With r2SCAN, we obtain for triclinic ordered NaAl0.5Ga0.5S1.5Te0.5 [P1] (remark: doubtful) a direction-averaged hole mass m_h (harmonic mean) of 0.711 m₀.